{"formula": "CaBi", "sg": "P6₃/mmc, #194", "xc": "HSE", "cell volume per atom [Å³/atom]": 34.8}
{"formula": "BaSbAs", "sg": "P3m1", "xc": "optB88-vdW", "cell volume per atom [Å³/atom]": 33.4}